First-principles data

| Formula | Space group | Method | Reflection dip wavelength λ_dip [nm] | Reflectance at the dip minimum [%] |
|---|---|---|---|---|
| InCu3S4 | I-42m | r2SCAN | 610 | 2 |
| PtRuTa2 | P4/mmm | r2SCAN | 740 | 48 |
| La3NiAl2O9 | P-3m1 | r²SCAN+U | 690 | 8 |
| Ga3CuCa3Ge2 | P-62m | r2SCAN | 700 | 51 |
| MnCuS2 | P-4m2 | r2SCAN | 700 | 2 |
| ZnIr6Zr5 | Immm | r2SCAN | 460 | 47 |
| hexagonal close-packed Pb | - | r2SCAN | 690 | 67 |
| Al9Cu2La | I4_1/amd | r2SCAN | 420 | 69 |